DFT results

DFT (r2SCAN) gives a pair of boron and nitrogen interstitials in molybdenum (Mo) (#229) (2.45 Å pair in a 108-site cell, first shells of 6 Mo for B and 4 Mo for N, 1 host atom common to both) (remark: not checked against measurements; the interaction reaches far, so further shells and periodic images may matter) a binding energy (positive if they attract) of -0.544 eV.